Pd3Au4Cu [C2/m], (010) surface plane, 10.0 Å thick
functional: HISS
remark: doubtful
density of states within about 0.2 eV of the Fermi level: 0.181 states/eV per atom

Ta2Nb5 [R-3m], (0001) surface plane, 19.9 Å thick
functional: DFT-PBEsol
density of states within about 0.2 eV of the Fermi level: 1.284 states/eV per atom

ZrPtGe [Pnma], (001) surface plane, 3.8 Å thick
functional: DFT-PBEsol
density of states within about 0.2 eV of the Fermi level: 1.017 states/eV per atom

Hf5Ga [Cmmm], (010) surface plane, 13.1 Å thick
functional: hybrid DFT (HSE06)
density of states within about 0.2 eV of the Fermi level: 1.135 states/eV per atom

Fe3Pt2, slab cut parallel to the (001) plane, film thickness ~9 Å, {100}-oriented with respect to the parent cubic axes, Mn in place of the outermost Fe
functional: DFT-PBEsol
density of states within about 0.2 eV of the Fermi level: 0.925 states/eV per atom
spin polarisation near the Fermi level: -51.82 %
largest spin moment on one atom: 3.645 μB

Ti3Pd3Ge2Si, (10-10) film, about 11 Å thick (on the ordered crystal's own axes), with Ta for the outermost Ge
functional: DFT (r2SCAN)
density of states within about 0.2 eV of the Fermi level: 0.961 states/eV per atom

IrPd2Te6 [P-31m]
functional: r²SCAN+SOC
density of states within about 0.2 eV of the Fermi level: 0.361 states/eV per atom

Mg4ScRh5 [P4/mmm], (110) surface, 6.6 Å film
functional: hybrid DFT (HSE06)
density of states within about 0.2 eV of the Fermi level: 0.562 states/eV per atom

IrZn2Ge [P63/mmc]
functional: LDA+SOC
density of states within about 0.2 eV of the Fermi level: 0.205 states/eV per atom

LaRhPtAl2 [P4/nmm]
functional: vdW-DF3-opt1
density of states within about 0.2 eV of the Fermi level: 0.565 states/eV per atom

CaZr5N6 [C2/m], (010) surface plane, 4.9 Å thick
functional: hybrid DFT (HSE06)
remark: doubtful
density of states within about 0.2 eV of the Fermi level: 0.216 states/eV per atom

GdPt2In, slab cut parallel to the (10-10) plane, ~8 Å thick, outermost Gd replaced by Y
functional: DFT-PBEsol
remark: doubtful
density of states within about 0.2 eV of the Fermi level: 0.516 states/eV per atom

NbW2Mo [F-43m], (110) surface, 11.2 Å film
functional: hybrid DFT (HSE06)
remark: doubtful
density of states within about 0.2 eV of the Fermi level: 0.504 states/eV per atom

KZrTe2, slab cut parallel to the (11-20) plane, thickness ≈ 8 Å, indices referred to the ordered cell, Cs substituted for the outermost K
functional: vdW-DF-C09
density of states within about 0.2 eV of the Fermi level: 0.580 states/eV per atom

Ir2In3, slab cut parallel to the (0001) plane, ~11 Å thick, outermost In replaced by Cd
functional: hybrid DFT (HSE06)
density of states within about 0.2 eV of the Fermi level: 0.318 states/eV per atom

ZrNb4Mn5 [P4/mmm], (101) surface plane, 6.0 Å thick
functional: DFT (r2SCAN)
density of states within about 0.2 eV of the Fermi level: 0.664 states/eV per atom
spin polarisation near the Fermi level: 16.36 %
largest spin moment on one atom: 3.959 μB

BaMg2Au [Cmcm], (001) surface plane, 16.8 Å thick
functional: DFT-PBEsol
density of states within about 0.2 eV of the Fermi level: 0.542 states/eV per atom

CrAs2 [C2/m]
functional: DFT (r2SCAN)
density of states within about 0.2 eV of the Fermi level: 0.372 states/eV per atom

Ti2Rh3 [I4/mmm], (001) surface, 7.5 Å film
functional: DFT-PBEsol
density of states within about 0.2 eV of the Fermi level: 0.977 states/eV per atom

Ni5As [C2/m], (110) surface plane, 4.1 Å thick
functional: DFT (LDA)
density of states within about 0.2 eV of the Fermi level: 1.970 states/eV per atom

Sc2MoGa5 [I4mm], (100) surface plane, 15.3 Å thick
functional: HSE03
density of states within about 0.2 eV of the Fermi level: 0.343 states/eV per atom

TiNbRu3Al [Amm2]
functional: rMS-RPBEl
density of states within about 0.2 eV of the Fermi level: 0.178 states/eV per atom

GdScSi [I4/mmm]
functional: PBEsol+SOC
density of states within about 0.2 eV of the Fermi level: 0.872 states/eV per atom
largest spin moment on one atom: 6.946 μB
largest orbital moment on one atom, in size: 0.029 μB

Rh2In2Sn [P-3m1], (10-10) surface plane, 7.7 Å thick
functional: DFT-PBEsol
density of states within about 0.2 eV of the Fermi level: 0.544 states/eV per atom